First-principles data

Li$_{2}$Rh$_{2}$PdZn (#123) by DFT-r2SCAN => density 8.42 g/cm^3, cohesive energy E$_{c}$ 3.50 eV atom⁻¹, DOS(E$_{F}$) 0.744 per eV per atom
GaPH$_{2}$Br$_{2}$ (#44) by DFT-r2SCAN => average volume per atom 22.9 Å3/atom